| Compound | Space group | Theory | Result |
|---|---|---|---|
| rhombohedral GeSnSeTe | R$\bar{3}$m | PBEsol | wavenumber of the lowest-lying optical phonon at the Brillouin zone centre (negative if imaginary) -57.32 cm⁻¹ |
| rhombohedral Lu$_2$ZnTiO$_6$ | R$\bar{3}$ | LDA | heat of formation -3.28 eV atom⁻¹ |
| trigonal AlB$_2$As$_3$ | P3m1 | AFQMC | cohesive energy 4.160 eV atom⁻¹ |
| hexagonal NbAuB | P$\bar{6}$2m | MACE-MPA-0 (machine-learned potential) | wavenumber of the lowest-lying optical phonon at the Brillouin zone centre (negative if imaginary) 67.25 cm⁻¹ |